reaction Ni(iPr-dad)2(g) + 42/5 chd(g) → Ni(s) + 42/5 C6H6(g) + 6 C2H4(g) + 4 HCN(g) + 52/5 H2(g), chd: 1,3-cyclohexadiene, iPr-dad: 1,4-diisopropyl-1,4-diazabutadiene
functional: ωB97M-V with measured sublimation enthalpies
remark: this method missed its lab check
change in enthalpy on reaction, ΔH, at 298 K: 6.83 eV

reaction NiCp(NO)(g) + Al(CH3)3(g) → NiAl(s) + CpH(g) + CO(g) + 1/2 N2(g) + 2 CH4(g)
functional: ωB97M(2) with measured sublimation enthalpies and rev-vdW-DF2's formation energy of the solid
remark: the same calculation in ωB97M-V missed its lab check
change in enthalpy on reaction, ΔH, at 298 K: -3.01 eV

the reaction Ru(tmm)(CO)3(g) + 4 H2O(g) → Ru(s) + 7 CO(g) + 7 H2(g), tmm: trimethylenemethane
functional: ωB97M-V with measured sublimation enthalpies
remark: this method missed its lab check
change in enthalpy on reaction, ΔH, at 298 K: 5.70 eV

the reaction 2 MoO2F2(g) + 3/2 CH3CH2I(g) → Mo(s) + MoOF4(g) + 3 CO(g) + 3 H2(g) + 3/2 HI(g)
functional: ωB97M-V with measured sublimation enthalpies
remark: this method missed its lab check
change in enthalpy on reaction, ΔH, at 298 K: 2.90 eV

reaction TiCpCl3(g) + 7 SiH2I2(g) → TiSi2(s) + 7/2 SiI4(g) + 3/2 SiCl2(g) + 5/2 C2H2(g) + 7 H2(g)
functional: CCSD(T) with measured sublimation enthalpies and rev-vdW-DF2's formation energy of the solid
change in enthalpy on reaction, ΔH, at 298 K: 6.96 eV

reaction WCl5(g) + 5 HI(g) → W(s) + 5/2 I2(g) + 5 HCl(g)
functional: ωB97M-V with measured sublimation enthalpies
remark: this method missed its lab check
change in enthalpy on reaction, ΔH, at 298 K: 0.21 eV

reaction Co(acac)2(g) + 6 HCOOH(g) → Co(s) + 16 CO(g) + 13 H2(g), acac: acetylacetonate
functional: ωB97M-V with measured sublimation enthalpies
remark: this method missed its lab check
change in enthalpy on reaction, ΔH, at 298 K: 13.86 eV

reaction Cu(acac)2(g) + HCOOH(g) → Cu(s) + Hacac(g) + CH3C(CH2)OH(g) + CH2CO(g) + CO2(g), Hacac: acetylacetone (enol), acac: acetylacetonate
functional: ωB97M-V with measured sublimation enthalpies
remark: this method missed its lab check
change in enthalpy on reaction, ΔH, at 298 K: 0.76 eV

reaction Ir(hfac)(CO)2(g) + 1/2 SiH4(g) → Ir(s) + 1/2 SiH3OC(CF3)(CHC(CF3)(O))(g) + 1/2 Hhfac(g) + 2 CO(g), Hhfac: hexafluoroacetylacetone (enol), hfac: hexafluoroacetylacetonate
functional: CCSD(T) with measured sublimation enthalpies
change in enthalpy on reaction, ΔH, at 298 K: 0.60 eV

the reaction 2 NiCp(NO)(g) + 15/2 Al(CH3)2Cl(g) → Ni2Al3(s) + 2 AlCp(g) + 5/2 AlCl3(g) + 2 CO(g) + 3 H2(g) + N2(g) + 13 CH3(g)
functional: ωB97M(2) with measured sublimation enthalpies and rev-vdW-DF2's formation energy of the solid
remark: the same calculation in ωB97M-V missed its lab check
change in enthalpy on reaction, ΔH, at 298 K: 21.24 eV

the reaction Ni(tmeda)Cl2(g) + 8/3 SiH3N(CH3)2(g) → NiSi2(s) + tmeda(g) + 2/3 SiHCl3(g) + 8/3 HN(CH3)2(g) + 7/3 H2(g), tmeda: tetramethylethylenediamine
functional: CCSD(T) with measured sublimation enthalpies and rev-vdW-DF2's formation energy of the solid
change in enthalpy on reaction, ΔH, at 298 K: -0.80 eV

the reaction Cu(hfac)(cod)(g) + 2 Al(CH3)3(g) → CuAl2(s) + cod(g) + CHCCHCCF2(g) + 2 HCHO(g) + 4 CH3F(g) + 1/2 H2(g), cod: 1,5-cyclooctadiene, hfac: hexafluoroacetylacetonate
functional: ωB97M-V with measured sublimation enthalpies and rev-vdW-DF2's formation energy of the solid
remark: this method missed its lab check
change in enthalpy on reaction, ΔH, at 298 K: 6.56 eV